Relaxed structures from a DFT study of Si on Ga's site near the interface of Si3N4 on the polar faces of Al0.25Ga0.75N

They can include metastable forms and reference structures, such as a clean host or a free molecule. Learned potentials proposed many of the starting structures, and made any amorphous part.

A periodic cell (Al20Ga54H21N146Si51, charge -1), relaxed in HSE06:
292
Lattice="11.4786 0 0 -0.4415 11.4701 0 -0.3003 -0.2072 23.7841" pbc="T T T"
H 7.269 10.44 0.032
N 10.143 1.181 0.43
N 0.051 6.622 0.527
N 3.352 2.645 0.748
N 9.166 4.43 0.661
N 6.241 5.197 0.718
N 0.595 3.46 0.783
N 10.559 9.673 0.839
N 4.274 11.096 0.778
N 6.88 2.127 0.931
N 8.354 7.459 0.943
N 5.256 8.058 0.944
N 2.139 8.833 0.869
N 1.576 0.335 0.955
N 3.154 5.708 1.041
N 7.44 10.499 1.023
Ga 8.703 2.534 1.232
Al 0.41 1.684 1.299
Ga 10.184 7.859 1.349
Al 9.252 10.984 1.313
Ga 3.283 0.879 1.426
Ga 10.974 4.829 1.369
Ga 7.92 5.653 1.436
Ga 1.808 6.961 1.37
Al 0.836 10.13 1.439
Ga 6.494 0.373 1.45
Al 4.856 6.253 1.49
Ga 7.002 8.687 1.545
Ga 3.909 9.337 1.504
Ga 5.676 3.461 1.61
Si 3.374 4.117 1.648
N 9.268 10.941 3.241
N 0.417 1.746 3.252
N 8.861 2.516 3.258
N 2.714 4.042 3.326
N 11.018 4.849 3.297
N 10.159 7.844 3.311
N 6.564 0.214 3.404
N 3.54 0.964 3.382
N 7.894 5.572 3.378
N 4.901 6.349 3.419
N 1.792 7.089 3.373
N 3.936 9.327 3.435
N 0.903 10.058 3.35
N 6.996 8.632 3.462
N 5.823 3.328 3.598
Ga 1.73 0.445 3.903
Ga 10.164 1.25 3.928
Ga 0.89 3.522 3.86
Ga 9.259 4.29 3.945
Al 3.118 5.836 3.93
Ga 10.585 9.652 3.938
Ga 7.103 1.996 3.985
Ga 4.025 2.736 4.031
Ga 0.017 6.597 3.988
Ga 8.382 7.36 3.982
Al 5.267 8.101 4.028
Al 2.183 8.84 4
Ga 7.494 10.448 3.975
Ga 4.381 11.149 4.042
Al 6.176 5.089 4.052
N 1.743 0.457 5.89
N 10.152 1.229 5.894
N 0.842 3.549 5.865
N 9.303 4.3 5.908
N 6.167 5.076 5.93
N 3.049 5.839 5.854
N 0.015 6.559 5.944
N 8.384 7.37 5.926
N 5.236 8.142 5.912
N 2.207 8.845 5.907
N 10.577 9.655 5.893
N 7.469 10.456 5.936
N 7.06 1.938 5.966
N 3.945 2.747 5.964
N 4.41 11.131 6.001
Ga 0.44 1.748 6.53
Ga 8.824 2.498 6.528
Ga 5.734 3.261 6.529
Ga 2.614 4.047 6.521
Al 11.042 4.793 6.5
Ga 7.941 5.569 6.519
Ga 4.818 6.335 6.534
Al 1.765 7.089 6.491
Ga 10.161 7.876 6.534
Ga 7.022 8.649 6.514
Al 3.933 9.369 6.53
Ga 0.874 10.147 6.543
Ga 9.255 10.923 6.545
Al 6.593 0.205 6.553
Ga 3.494 0.96 6.572
N 11.035 4.784 8.408
N 1.76 7.092 8.384
N 3.952 9.328 8.423
N 6.569 0.207 8.458
N 3.457 0.998 8.536
N 0.456 1.702 8.517
N 8.802 2.502 8.473
N 5.67 3.283 8.5
N 2.646 4.008 8.485
N 7.873 5.555 8.454
N 4.857 6.319 8.494
N 10.142 7.909 8.48
N 6.979 8.625 8.461
N 0.88 10.19 8.522
N 9.246 10.914 8.503
Ga 9.244 4.309 9.031
Al 6.143 5.032 9.049
Ga -0.005 6.596 9.021
Ga 8.35 7.362 9.023
Al 5.253 8.092 9.037
Ga 10.13 1.233 9.109
Ga 7.017 1.997 9.09
Al 3.935 2.758 9.1
Ga 0.879 3.512 9.127
Ga 3.052 5.813 9.094
Ga 2.183 8.855 9.11
Ga 7.462 10.406 9.094
Ga 4.341 11.131 9.071
Al 1.749 0.454 9.163
Ga 10.594 9.692 9.191
N 6.151 4.999 10.946
N 0 6.637 10.949
N 8.363 7.383 10.931
N 5.229 8.084 10.924
N 3.925 2.765 11.003
N 9.222 4.311 10.956
N 2.982 5.84 11.041
N 4.284 11.043 11.011
N 1.709 0.45 11.088
N 10.094 1.29 11.055
N 7.06 1.977 11.066
N 0.841 3.493 11.126
N 2.195 8.802 11.08
N 7.452 10.408 11.058
N 10.579 9.751 11.214
Ga 10.99 4.861 11.53
Ga 6.485 0.165 11.596
Al 0.377 1.705 11.646
Al 8.809 2.574 11.571
Ga 5.692 3.228 11.628
Ga 7.883 5.618 11.575
Ga 4.802 6.267 11.556
Ga 10.116 7.897 11.607
Ga 6.999 8.593 11.569
Al 3.941 9.261 11.605
Ga 3.497 0.966 11.701
Al 1.683 7.068 11.678
Ga 2.622 4.055 11.779
Ga 9.151 11.024 11.758
Ga 0.961 10.116 11.866
H 0.261 1.503 13.223
H 3.722 1.125 13.287
N 6.096 0.02 13.426
N 8.946 2.939 13.377
N 10.797 5.195 13.454
N 8.078 5.763 13.491
N 5.01 6.094 13.455
N 1.382 7.155 13.548
N 9.984 7.809 13.498
N 6.97 8.268 13.453
N 4.051 8.681 13.556
N 5.569 3.136 13.736
N 2.942 4.279 13.658
N 9.015 0 13.811
N 1.572 9.831 13.815
H -0.02 4.53 13.883
Si 9.152 4.559 13.922
H 6.536 3.392 13.96
Si 8.386 7.404 14.007
Si 5.479 7.606 14.042
H 4.258 9.611 13.95
Si -0.224 6.835 14.118
Si 4.541 4.647 14.217
H 0.445 2.639 14.304
Si 2.374 8.343 14.315
H 9.313 10.982 14.366
Si 5.603 1.349 14.453
Si 6.95 11.192 14.496
Si 8.835 1.723 14.562
N 0.545 3.383 15.003
Si 2.162 3.905 15.122
Si 0.887 10.597 15.111
N 7.258 1.389 15.151
N 1.517 0.798 15.38
N 10.662 10.645 15.52
N 9.189 4.303 15.586
N 3.357 2.742 15.699
N 8.44 7.852 15.711
N 4.648 0.473 15.763
N 10.095 1.831 15.755
N 5.665 7.653 15.752
N 6.571 10.178 15.792
N 4.68 4.837 15.947
N -0.411 6.78 15.865
Si 10.605 3.451 16.018
N 2.788 8.039 16.004
Si -0.108 0.799 16.135
Si 3.014 1.182 16.139
H 9.024 5.089 16.199
N 1.919 5.252 16.249
Si 7.01 8.585 16.293
Si 9.779 7.571 16.747
Si 4.351 7.927 16.75
N 1.26 10.01 16.745
Si 4.511 3.347 16.844
Si 5.243 10.865 16.778
H 6.387 2.053 16.941
Si 0.46 5.74 17.008
Si 3.412 5.396 17.053
Si -0.391 10.189 17.144
Si 2.481 9.151 17.45
N 4.212 9.575 17.373
N 11.034 4.213 17.458
N 5.66 2.363 17.588
H 6.767 6.058 17.689
N -0.177 0.303 17.849
N 2.591 1.359 17.782
N 10.272 8.905 17.778
N 9.36 6.423 17.935
N 6.795 0.118 18.037
N 3.467 4.008 18.049
N 4.025 6.701 17.951
N 7.032 8.759 18.006
H 2.064 0.611 18.206
H 8.695 2.14 18.444
N 0.56 6.736 18.439
Si 7.885 5.992 18.644
Si 7.313 10.351 18.731
Si 2.643 2.739 18.79
N 9.591 2.2 18.915
Si 10.005 3.884 18.889
Si 5.855 1.278 19.022
Si 10.299 0.678 19.247
N 8.295 4.419 19.174
Si 10.523 6.506 19.226
N 2.068 8.835 19.178
N 8.925 10.659 19.316
Si 10.061 9.291 19.476
Si 6.446 8.117 19.574
Si 4.228 6.261 19.678
N 4.921 -0.054 19.815
N 1.233 3.031 19.754
Si 1.561 7.254 19.787
N 10.87 4.969 19.919
N 3.751 2.313 20.006
N 5.367 4.881 20.028
N 2.518 5.848 20.116
N 7.452 6.857 20.095
N 4.841 7.916 20.124
N 6.347 2.468 20.246
N 9.846 7.771 20.159
N 6.578 9.748 20.166
N 2.079 0.314 20.312
Si 7.048 4.048 20.282
N -0.078 9.881 20.429
Si 1.666 10.062 20.41
Si 1.061 4.637 20.457
Si 3.701 0.737 20.656
Si 4.844 3.356 20.674
Si 4.722 9.742 20.655
Si 1.039 1.594 20.832
N 10.911 0.924 20.94
H -0.435 10.707 20.926
Si 8.647 7.371 21.32
H 0.108 8.213 21.34
N 0.653 7.353 21.386
N 3.081 9.892 21.511
Si 7.196 10.088 21.769
N 8.3 0.276 21.964
N 7.303 4.335 22.004
H 7.479 0.878 22.056
N 0.713 4.809 22.164
N 9.505 6.038 22.213
N 8.144 8.744 22.164
N 5.466 10.155 22.25
N 3.969 0.942 22.334
N 1.55 2.284 22.295
N 10.004 3.025 22.3
N 4.458 3.632 22.328
H 5.368 6.121 22.328
Si 9.733 1.262 22.35
Si -0.203 6.226 22.492
Si 8.91 4.397 22.672
Si 5.747 4.771 22.799
Si 3.991 10.845 22.811
Si 3.259 2.409 22.881
Si 0.292 3.324 22.896
H 1.9 8.638 23.632
H 10.238 9.454 23.601
H 8 7.402 23.715
H 4.991 7.878 23.708

A periodic cell (Al20Ga54H21N146Si51, charge -1), relaxed in HSE06:
292
Lattice="11.4786 0 0 -0.4415 11.4701 0 -0.3003 -0.2072 23.7841" pbc="T T T"
H 7.311 10.284 0.035
N 0.278 7.255 0.095
N 10.2 1.212 0.495
N 9.112 4.332 0.68
N 6.94 1.967 0.817
N 6.069 5.02 0.777
N 4.307 11.1 0.78
N 3.706 2.831 0.876
N 0.888 3.589 0.909
N 8.305 7.348 0.919
N 5.226 8.003 0.931
N 2.206 8.94 0.924
N 10.538 9.658 0.928
N 1.621 0.4 0.964
N 7.459 10.405 1.025
N 3.032 5.641 1.086
Ga 8.711 2.491 1.241
Ga 1.725 7.055 1.293
Ga 10.247 7.646 1.31
Al 9.255 10.938 1.345
Ga 6.533 0.258 1.435
Ga 3.334 0.88 1.439
Al 0.412 1.687 1.368
Ga 5.67 3.203 1.415
Al 0.818 10.156 1.444
Si 2.528 4.076 1.503
Ga 7.851 5.556 1.452
Al 4.736 6.227 1.467
Ga 7.007 8.594 1.549
Ga 3.941 9.345 1.526
Ga 10.842 5.077 1.596
N 0.345 1.705 3.286
N 8.752 2.475 3.268
N 2.543 3.995 3.28
N 1.704 7.079 3.341
N 9.202 10.922 3.267
N 6.508 0.175 3.385
N 3.481 0.931 3.384
N 5.639 3.302 3.369
N 7.807 5.516 3.386
N 4.798 6.301 3.376
N 10.086 7.829 3.355
N 3.896 9.301 3.448
N 0.851 10.055 3.358
N 10.93 4.707 3.533
N 6.934 8.582 3.461
Ga 1.671 0.406 3.924
Ga 6.978 1.979 3.934
Al 3.003 5.806 3.873
Ga 10.526 9.614 3.931
Ga 10.072 1.217 3.95
Ga 3.893 2.72 3.979
Ga 0.775 3.442 4.006
Ga 9.154 4.229 4.011
Al 6.074 5.038 3.981
Ga -0.072 6.549 3.979
Ga 8.334 7.316 3.984
Al 5.206 8.053 4.019
Al 2.12 8.816 3.982
Ga 7.44 10.403 3.976
Ga 4.332 11.117 4.046
N 2.975 5.798 5.815
N 1.686 0.432 5.901
N 10.082 1.207 5.912
N 6.965 1.929 5.912
N 3.876 2.73 5.917
N 6.084 5.019 5.866
N 8.314 7.332 5.932
N 5.177 8.099 5.901
N 2.153 8.816 5.895
N 10.523 9.634 5.901
N 7.404 10.429 5.933
N 0.791 3.494 5.957
N 9.205 4.263 5.962
N -0.043 6.532 5.96
N 4.351 11.107 5.997
Al 6.531 0.186 6.537
Ga 8.738 2.464 6.535
Ga 5.652 3.235 6.53
Ga 2.561 4.024 6.539
Al 10.968 4.768 6.5
Ga 7.847 5.537 6.514
Ga 4.746 6.291 6.503
Al 1.703 7.06 6.476
Ga 10.103 7.847 6.522
Ga 6.963 8.617 6.506
Al 3.877 9.336 6.517
Ga 0.82 10.113 6.541
Ga 9.198 10.891 6.545
Ga 3.437 0.942 6.564
Ga 0.374 1.698 6.573
N 6.523 0.196 8.442
N 10.981 4.762 8.413
N 1.721 7.069 8.373
N 3.91 9.309 8.411
N 3.412 0.983 8.528
N 0.405 1.673 8.543
N 8.741 2.474 8.476
N 5.616 3.263 8.492
N 2.606 3.987 8.494
N 7.807 5.535 8.45
N 4.809 6.293 8.469
N 10.094 7.889 8.474
N 6.931 8.608 8.454
N 0.839 10.168 8.521
N 9.197 10.894 8.502
Ga 9.187 4.29 9.019
Ga -0.05 6.578 9.006
Ga 8.302 7.341 9.01
Al 5.21 8.068 9.021
Ga 10.075 1.211 9.116
Ga 6.965 1.978 9.096
Al 3.888 2.736 9.108
Ga 0.83 3.494 9.125
Al 6.089 5.014 9.052
Ga 3.011 5.796 9.091
Ga 2.143 8.833 9.099
Ga 7.414 10.389 9.084
Ga 4.298 11.112 9.061
Al 1.708 0.429 9.167
Ga 10.549 9.671 9.18
N 9.185 4.301 10.947
N 6.114 4.985 10.947
N -0.026 6.628 10.936
N 8.331 7.368 10.919
N 5.202 8.069 10.91
N 3.894 2.747 11.005
N 2.956 5.829 11.036
N 7.421 10.399 11.049
N 4.257 11.031 11.004
N 1.679 0.436 11.089
N 10.059 1.281 11.058
N 7.026 1.967 11.066
N 0.812 3.483 11.126
N 2.169 8.791 11.068
N 10.549 9.741 11.202
Ga 10.959 4.853 11.513
Ga 6.456 0.154 11.591
Al 0.346 1.694 11.642
Al 8.777 2.568 11.571
Ga 5.659 3.215 11.63
Ga 7.851 5.608 11.573
Ga 4.772 6.261 11.556
Ga 10.087 7.886 11.585
Ga 6.974 8.582 11.556
Al 3.917 9.249 11.59
Ga 3.465 0.948 11.706
Al 1.659 7.06 11.665
Ga 2.597 4.044 11.776
Ga 9.124 11.012 11.751
Ga 0.932 10.102 11.855
H 0.234 1.499 13.222
H 3.694 1.106 13.285
N 6.095 0.027 13.426
N 8.937 2.946 13.375
N 10.788 5.199 13.437
N 6.972 8.276 13.444
N 8.069 5.766 13.489
N 5.005 6.105 13.452
N 1.38 7.16 13.535
N 9.975 7.813 13.477
N 4.05 8.688 13.541
N 2.953 4.276 13.647
N 5.572 3.138 13.73
N 9.021 0.006 13.802
N 1.565 9.837 13.798
H 6.543 3.393 13.937
H -0.024 4.538 13.864
Si 9.147 4.566 13.919
H 4.256 9.621 13.929
Si 8.385 7.409 14.001
Si 5.483 7.617 14.036
Si -0.23 6.843 14.093
Si 4.55 4.653 14.21
H 0.452 2.657 14.289
Si 2.374 8.352 14.301
H 9.32 10.988 14.358
Si 5.616 1.359 14.456
Si 6.959 11.199 14.484
Si 8.844 1.729 14.559
N 0.555 3.399 14.99
N 7.268 1.395 15.146
Si 2.177 3.909 15.113
Si 0.896 10.624 15.09
N 1.533 0.824 15.369
N 10.675 10.673 15.517
N 9.2 4.319 15.585
N 3.373 2.752 15.698
N 5.69 7.67 15.744
N 8.46 7.856 15.709
N 4.667 0.491 15.766
N 10.105 1.847 15.751
N -0.403 6.79 15.833
N 6.6 10.193 15.788
N 4.704 4.845 15.938
Si 10.617 3.467 16.01
N 2.81 8.069 15.988
Si -0.091 0.825 16.128
Si 3.029 1.194 16.141
H 9.04 5.11 16.192
N 1.952 5.264 16.226
Si 7.037 8.601 16.292
Si 9.809 7.587 16.741
Si 4.374 7.947 16.733
N 1.285 10.045 16.718
Si 4.535 3.357 16.834
Si 5.281 10.888 16.772
H 6.421 2.075 16.934
Si 3.438 5.405 17.047
Si 0.486 5.757 16.962
Si -0.362 10.218 17.137
N 4.251 9.599 17.349
N 11.075 4.226 17.441
Si 2.521 9.202 17.412
N 5.689 2.381 17.579
H 6.849 6.069 17.683
N -0.138 0.334 17.849
N 2.6 1.369 17.787
N 10.296 8.936 17.767
N 4.06 6.72 17.933
N 6.831 0.144 18.033
N 3.497 4.015 18.046
N 9.432 6.448 17.95
N 7.08 8.792 18.006
H 2.029 0.641 18.187
N 0.622 6.771 18.351
H 8.732 2.183 18.595
Si 7.958 6.018 18.654
Si 7.36 10.387 18.73
Si 2.685 2.744 18.801
Si 10.078 3.927 18.891
Si 5.893 1.309 19.018
N 9.673 2.242 18.967
N 2.136 8.89 19.127
N 8.37 4.45 19.201
Si 10.622 6.565 19.238
Si 10.373 0.712 19.275
N 8.972 10.707 19.336
Si 10.092 9.326 19.467
Si 6.508 8.146 19.574
Si 4.289 6.292 19.659
Si 1.653 7.279 19.651
N 4.98 -0.031 19.829
N 1.316 3.051 19.824
N 10.969 5.009 19.899
N 3.834 2.311 19.98
N 5.43 4.922 20.029
N 2.59 5.866 20.056
N 7.491 6.871 20.096
N 9.859 7.815 20.148
N 4.897 7.947 20.112
N 6.41 2.51 20.227
N 6.638 9.781 20.171
Si 7.119 4.086 20.302
N 2.136 0.353 20.373
N -0.02 9.924 20.382
Si 1.724 10.088 20.392
Si 1.149 4.687 20.46
Si 4.907 3.386 20.623
Si 3.767 0.756 20.682
Si 4.787 9.769 20.654
Si 1.121 1.638 20.917
H -0.377 10.717 20.928
N 10.989 0.961 21.002
N 0.703 7.353 21.12
H 0.212 8.242 21.16
Si 8.69 7.381 21.328
N 3.141 9.925 21.501
Si 7.264 10.113 21.776
N 8.388 0.299 22.035
N 7.36 4.339 22.037
N 0.807 4.89 22.162
N 9.562 6.029 22.172
N 8.171 8.749 22.17
N 4.51 3.656 22.282
N 5.525 10.181 22.256
H 7.582 0.845 22.354
N 4.038 0.974 22.373
Si 9.836 1.277 22.41
N 1.658 2.348 22.404
N 10.166 3.064 22.434
H 5.47 6.139 22.41
Si -0.109 6.366 22.373
Si 8.983 4.425 22.719
Si 5.782 4.75 22.806
Si 4.046 10.852 22.814
Si 3.381 2.461 22.908
Si 0.397 3.443 22.943
H 7.955 7.303 23.695
H 4.961 7.859 23.697
H 1.895 8.714 23.689
H 10.24 9.361 23.694

A periodic cell (Al20Ga54H21N146Si51, net moment 1 μB), relaxed in HSE06:
292
Lattice="11.4786 0 0 -0.4415 11.4701 0 -0.3003 -0.2072 23.7841" pbc="T T T"
H 7.272 10.305 0.022
N 0.137 6.734 0.388
N 10.207 1.208 0.482
N 9.159 4.371 0.664
N 6.951 1.976 0.806
N 6.092 5.022 0.771
N 4.292 11.084 0.777
N 1.62 0.394 0.946
N 3.706 2.824 0.868
N 0.884 3.606 0.892
N 8.267 7.376 0.904
N 5.194 8.003 0.914
N 2.14 8.878 0.852
N 10.541 9.636 0.861
N 7.451 10.412 1.009
N 3.058 5.63 1.066
Ga 8.723 2.495 1.235
Al 9.248 10.942 1.324
Ga 6.528 0.267 1.432
Ga 3.334 0.88 1.433
Al 0.412 1.678 1.361
Ga 5.679 3.209 1.41
Ga 7.863 5.574 1.448
Ga 1.773 7.023 1.355
Ga 10.142 7.754 1.364
Al 0.815 10.156 1.421
Si 2.55 4.072 1.495
Ga 10.887 5.021 1.464
Al 4.754 6.221 1.463
Ga 6.961 8.614 1.541
Ga 3.893 9.33 1.5
N 9.21 10.928 3.241
N 0.351 1.721 3.27
N 8.77 2.499 3.25
N 2.554 4.004 3.268
N 10.081 7.847 3.347
N 0.851 10.056 3.33
N 6.513 0.189 3.376
N 3.482 0.937 3.372
N 5.645 3.31 3.359
N 10.965 4.773 3.402
N 7.812 5.532 3.375
N 4.803 6.306 3.369
N 1.72 7.085 3.35
N 6.926 8.595 3.45
N 3.884 9.306 3.422
Ga 1.675 0.415 3.919
Ga 10.078 1.228 3.938
Ga 6.989 1.994 3.93
Al 3.021 5.807 3.893
Ga 10.53 9.639 3.943
Ga 3.902 2.722 3.976
Ga 0.779 3.47 3.978
Ga 9.186 4.263 3.97
Al 6.081 5.044 3.979
Ga -0.064 6.577 3.987
Ga 8.318 7.329 3.988
Al 5.199 8.062 4.014
Al 2.123 8.829 3.991
Ga 7.442 10.415 3.97
Ga 4.335 11.123 4.036
N 2.981 5.807 5.818
N 1.688 0.44 5.889
N 10.087 1.215 5.894
N 6.974 1.942 5.901
N 3.88 2.738 5.909
N 0.786 3.514 5.926
N 9.231 4.28 5.92
N 6.093 5.027 5.86
N -0.04 6.543 5.946
N 8.317 7.344 5.925
N 5.177 8.109 5.892
N 2.154 8.828 5.893
N 10.528 9.645 5.897
N 7.41 10.439 5.923
N 4.356 11.114 5.984
Al 6.537 0.196 6.531
Ga 8.749 2.481 6.519
Ga 5.657 3.243 6.529
Ga 2.562 4.03 6.536
Al 10.976 4.781 6.51
Ga 7.86 5.543 6.505
Ga 4.756 6.3 6.508
Al 1.709 7.07 6.482
Ga 10.103 7.86 6.528
Ga 6.962 8.628 6.507
Al 3.881 9.347 6.52
Ga 9.2 10.904 6.546
Ga 3.442 0.948 6.561
Ga 0.377 1.712 6.562
Ga 0.824 10.125 6.55
N 6.527 0.203 8.435
N 10.986 4.772 8.412
N 7.815 5.539 8.439
N 1.723 7.077 8.373
N 3.914 9.316 8.41
N 3.416 0.989 8.521
N 0.409 1.683 8.529
N 8.748 2.485 8.459
N 5.62 3.269 8.486
N 2.607 3.993 8.487
N 4.814 6.3 8.467
N 10.098 7.896 8.472
N 6.935 8.614 8.45
N 0.842 10.176 8.521
N 9.201 10.902 8.497
Ga 9.192 4.297 9.024
Al 6.096 5.019 9.05
Ga -0.045 6.587 9.016
Ga 8.306 7.347 9.012
Al 5.213 8.075 9.025
Ga 10.079 1.221 9.111
Ga 6.971 1.986 9.092
Al 3.891 2.743 9.107
Ga 0.835 3.5 9.129
Ga 3.014 5.802 9.093
Ga 2.147 8.84 9.106
Ga 7.417 10.396 9.085
Ga 4.302 11.12 9.063
Al 1.711 0.439 9.167
Ga 10.552 9.679 9.185
N 9.19 4.305 10.948
N 6.119 4.99 10.944
N -0.022 6.632 10.942
N 8.335 7.372 10.92
N 5.204 8.073 10.912
N 3.897 2.752 11.004
N 2.959 5.832 11.037
N 7.423 10.402 11.048
N 4.259 11.037 11.004
N 1.681 0.442 11.087
N 10.062 1.286 11.053
N 7.031 1.972 11.061
N 0.815 3.487 11.126
N 2.172 8.796 11.072
N 10.551 9.745 11.204
Ga 10.963 4.857 11.52
Ga 6.459 0.159 11.592
Al 0.348 1.699 11.645
Al 8.781 2.572 11.574
Ga 5.663 3.219 11.629
Ga 7.854 5.611 11.576
Ga 4.777 6.263 11.558
Ga 10.091 7.89 11.594
Ga 6.976 8.586 11.559
Al 3.92 9.254 11.596
Ga 3.468 0.954 11.707
Al 1.663 7.063 11.672
Ga 2.6 4.048 11.781
Ga 9.126 11.017 11.752
Ga 0.935 10.107 11.86
H 0.235 1.502 13.224
H 3.694 1.109 13.287
N 6.097 0.028 13.427
N 8.94 2.945 13.379
N 10.793 5.198 13.446
N 6.972 8.275 13.447
N 8.072 5.766 13.491
N 5.008 6.103 13.455
N 1.384 7.158 13.543
N 9.981 7.811 13.487
N 4.051 8.686 13.548
N 5.572 3.138 13.732
N 2.951 4.277 13.656
N 9.021 0.005 13.805
N 1.568 9.835 13.808
H 6.543 3.393 13.941
H -0.02 4.536 13.87
Si 9.149 4.565 13.924
H 4.258 9.62 13.936
Si 8.387 7.408 14.002
Si 5.483 7.614 14.039
Si -0.224 6.841 14.104
Si 4.55 4.652 14.215
H 0.454 2.656 14.301
Si 2.376 8.349 14.309
H 9.32 10.986 14.358
Si 5.618 1.358 14.457
Si 6.958 11.197 14.487
Si 8.845 1.728 14.564
N 0.557 3.396 15.004
Si 2.177 3.91 15.123
Si 0.899 10.616 15.102
N 7.268 1.393 15.151
N 1.534 0.817 15.38
N 10.676 10.667 15.524
N 9.203 4.32 15.591
N 3.373 2.751 15.709
N 5.687 7.665 15.749
N 8.459 7.858 15.709
N 4.667 0.487 15.769
N 10.104 1.846 15.761
N 6.593 10.189 15.79
N 4.703 4.843 15.946
N -0.393 6.793 15.853
Si 10.618 3.467 16.018
N 2.807 8.061 16
Si -0.091 0.822 16.132
Si 3.031 1.19 16.145
H 9.041 5.113 16.196
N 1.95 5.261 16.247
Si 7.033 8.598 16.29
Si 9.805 7.59 16.74
Si 4.372 7.943 16.741
N 1.283 10.035 16.737
Si 4.536 3.354 16.841
Si 5.274 10.88 16.774
H 6.415 2.064 16.931
Si 0.49 5.76 16.988
Si 3.441 5.403 17.055
Si -0.365 10.212 17.143
Si 2.514 9.184 17.431
N 4.245 9.592 17.368
N 11.069 4.226 17.456
N 5.691 2.373 17.584
H 6.818 6.067 17.694
N 2.609 1.361 17.794
N 10.295 8.929 17.777
N -0.141 0.328 17.855
N 9.408 6.444 17.94
N 4.059 6.716 17.945
N 6.837 0.135 18.035
N 7.078 8.783 18.007
N 3.5 4.014 18.06
H 2.04 0.629 18.192
N 0.608 6.764 18.407
H 8.745 2.164 18.532
Si 7.937 6.011 18.649
Si 7.364 10.376 18.73
Si 2.681 2.739 18.799
Si 10.067 3.911 18.896
Si 5.906 1.298 19.015
N 9.656 2.228 18.975
N 8.359 4.446 19.197
Si 10.583 6.538 19.22
N 2.121 8.872 19.163
Si 10.366 0.701 19.271
N 8.974 10.691 19.347
Si 10.103 9.315 19.475
Si 6.502 8.141 19.572
Si 4.277 6.295 19.665
Si 1.62 7.282 19.736
N 4.983 -0.032 19.833
N 1.3 3.041 19.814
N 10.945 4.999 19.916
N 3.804 2.319 20.007
N 5.424 4.923 20.038
N 2.572 5.872 20.092
N 7.497 6.875 20.099
N 4.894 7.944 20.121
N 6.396 2.505 20.227
N 9.891 7.795 20.159
N 6.638 9.773 20.173
Si 7.109 4.075 20.292
N 2.139 0.342 20.375
Si 1.138 4.673 20.445
N -0.023 9.913 20.411
Si 1.721 10.083 20.41
Si 4.897 3.385 20.623
Si 3.768 0.755 20.682
Si 4.788 9.765 20.655
Si 1.122 1.625 20.905
H -0.382 10.716 20.94
N 10.988 0.954 20.997
N 0.717 7.381 21.302
Si 8.697 7.385 21.318
H 0.176 8.243 21.275
N 3.144 9.918 21.514
Si 7.271 10.11 21.77
N 8.387 0.296 22.03
N 7.362 4.331 22.03
N 0.81 4.856 22.154
N 9.559 6.034 22.189
N 8.201 8.757 22.168
H 7.581 0.843 22.346
N 4.513 3.656 22.287
N 5.533 10.174 22.261
N 4.047 0.969 22.375
Si 9.835 1.268 22.391
N 1.66 2.323 22.399
N 10.163 3.055 22.423
H 5.479 6.142 22.408
Si -0.131 6.281 22.429
Si 8.978 4.417 22.691
Si 5.785 4.751 22.799
Si 4.049 10.846 22.81
Si 3.389 2.453 22.899
Si 0.402 3.407 22.92
H 1.889 8.666 23.615
H 10.187 9.381 23.624
H 7.931 7.34 23.68
H 4.937 7.852 23.68
